Simulation summary

Crystal	Symmetry	expt.	Method	Formation energy [eV/atom]
Bi5Te4Se2Cl2	No. 166	-	r2SCAN+rVV10	-0.47
Zr3NS4	R-3m	-	r2SCAN	-1.74
AcSi	Cmcm	-	r2SCAN	-0.65
Pd-Al compound Pd3Al4	No. 65	-	r2SCAN	-0.74
Al4CaSr6O12Te	No. 123	-	r2SCAN	-3.09
strontium niobium oxide Sr13Nb4O23	No. 5	-	r2SCAN	-3.10
cinnabar (HgS)	P3121	formation enthalpy -58.2 kJ/mol, or -0.302 eV/atom (298 K, red form)	r2SCAN+rVV10	-0.24
manganese uranium nitride MnU4N8	No. 139	-	r2SCAN	-1.47